DFT results

Compound & System & Theory & Remark & Transition-state energy relative to that on the clean surface, both referenced to the gas phase [eV] \\
\hline
the reaction AlI3* → AlI2* + I* on Al/Ni-terminated NiAl(110) precovered with 12.8 Al per nm² & 0.94 nm² cell & RPBE//rev-vdW-DF2 & the clean surface's value is doubtful & 0.21 \\